Computed values

B3N4Sc in Pmm2 by rev-vdW-DF2 => density of electronic states g(E) within roughly 0.2 eV on either side of the Fermi level 0.177 states/eV per atom
CCo3Fe3Ga2 in P4mm, -1% (001) biaxial strain by DFT-PBEsol => density of electronic states g(E) within roughly 0.2 eV on either side of the Fermi level 0.720 states/eV per atom, spin polarization ratio near the Fermi energy -64.10 %, highest spin magnetic moment among all atomic sites 2.437 μB
CuMo in P4/nmm by DFT-PBE => density of electronic states g(E) within roughly 0.2 eV on either side of the Fermi level 0.617 states/eV per atom, average band velocity magnitude at EF 4.105 10⁵ m/s
PbSn in I-4m2, at 1 gigapascals by DFT-r2SCAN => density of electronic states g(E) within roughly 0.2 eV on either side of the Fermi level 0.518 states/eV per atom, average band velocity magnitude at EF 12.45 10⁵ m/s
Au2CdGePt2 in P-6m2, at 4.5 gigapascals by DFT-r2SCAN => density of electronic states g(E) within roughly 0.2 eV on either side of the Fermi level 0.366 states/eV per atom
In6LaSc in P4/mmm, (001) biaxial strain, ε∥ = +3.6%, ε⊥ = 0 by DFT-PBEsol (remark: doubtful) => density of electronic states g(E) within roughly 0.2 eV on either side of the Fermi level 0.522 states/eV per atom, elastic strain energy 25.99 meV/atom
NNb2Si in P4/mmm by TPSS => density of electronic states g(E) within roughly 0.2 eV on either side of the Fermi level 0.611 states/eV per atom, average band velocity magnitude at EF 5.476 10⁵ m/s
InNiZnZr2 in Cmmm, at 5 gigapascals by DFT-PBE => density of electronic states g(E) within roughly 0.2 eV on either side of the Fermi level 0.574 states/eV per atom
BiCuOTe in P4/nmm, -1% (001) biaxial strain by DFT-PBE (remark: doubtful) => density of electronic states g(E) within roughly 0.2 eV on either side of the Fermi level 0.095 states/eV per atom
C2HfSi2Sn in P3m1 by DFT-PBEsol => density of electronic states g(E) within roughly 0.2 eV on either side of the Fermi level 0.402 states/eV per atom
Ge2Ni3Zn3 in Pm, +1% (001) biaxial strain by DFT (LDA) => density of electronic states g(E) within roughly 0.2 eV on either side of the Fermi level 0.399 states/eV per atom
SnPtSe4 in P-3m1, +1.5% biaxial strain in the (0001) plane by rev-vdW-DF2 => density of electronic states g(E) within roughly 0.2 eV on either side of the Fermi level 0.220 states/eV per atom
ThCr2Si2-type BaRh2As2 in I4/mmm, +2% uniaxial strain along [100] by AM05 => density of electronic states g(E) within roughly 0.2 eV on either side of the Fermi level 0.673 states/eV per atom, elastic strain energy 2.862 meV/atom, uniaxial stress σ (positive in tension) 2.314 GPa
HfN2Ti3 in Amm2, +1% axial strain in the [010] direction by RPBE => density of electronic states g(E) within roughly 0.2 eV on either side of the Fermi level 0.504 states/eV per atom, elastic strain energy 1.271 meV/atom, uniaxial stress σ (positive in tension) 2.981 GPa
CNNb2 in P4/mmm by DFT-r2SCAN => density of electronic states g(E) within roughly 0.2 eV on either side of the Fermi level 0.428 states/eV per atom, average band velocity magnitude at EF 8.201 10⁵ m/s
InGaBi2 in P4/mmm, +3% biaxial strain in the (001) plane by DFT-PBE => density of electronic states g(E) within roughly 0.2 eV on either side of the Fermi level 0.551 states/eV per atom, average band velocity magnitude at EF 9.074 10⁵ m/s, elastic strain energy 6.590 meV/atom, half-trace of the in-plane stress tensor (compression negative) 1.233 GPa
SSe2TeZr2, free-standing 2D crystal, biaxially strained in plane by -1% by DFT-PBE (remark: doubtful) => density of electronic states g(E) within roughly 0.2 eV on either side of the Fermi level 0.155 states/eV per atom
HfN5Ti2Zr2 in I4/mmm, -1.2% (110) biaxial strain by DFT-PBE => density of electronic states g(E) within roughly 0.2 eV on either side of the Fermi level 0.408 states/eV per atom, elastic strain energy 6.417 meV/atom, half-trace of the in-plane stress tensor (compression negative) -7.527 GPa
Li3N-type NNa3, [0001], [1-100] shear strain component = +1.12% by DFT-PBEsol (remark: doubtful) => density of electronic states g(E) within roughly 0.2 eV on either side of the Fermi level 0.102 states/eV per atom
MoN2W in P63/mmc, -1.5% axial strain in the [0001] direction by WC => density of electronic states g(E) within roughly 0.2 eV on either side of the Fermi level 0.346 states/eV per atom
CGaGeTa in R3m by revPBE => density of electronic states g(E) within roughly 0.2 eV on either side of the Fermi level 0.499 states/eV per atom, average band velocity magnitude at EF 4.468 10⁵ m/s
MoNa2O4V in C2/m, +3% (010) biaxial strain by DFT-PBEsol (remark: doubtful) => density of electronic states g(E) within roughly 0.2 eV on either side of the Fermi level 0.385 states/eV per atom, spin polarization ratio near the Fermi energy 3.78 %, highest spin magnetic moment among all atomic sites 1.443 μB, elastic strain energy 14.67 meV/atom, half-trace of the in-plane stress tensor (compression negative) 7.660 GPa
C4TiZr3 in Pm-3m by DFT-r2SCAN => density of electronic states g(E) within roughly 0.2 eV on either side of the Fermi level 0.113 states/eV per atom
Ta2NbWMo2 in Cmm2, -1% biaxial strain in the (100) plane by DFT-PBEsol => density of electronic states g(E) within roughly 0.2 eV on either side of the Fermi level 0.651 states/eV per atom, elastic strain energy 4.261 meV/atom, half-trace of the in-plane stress tensor (compression negative) -4.209 GPa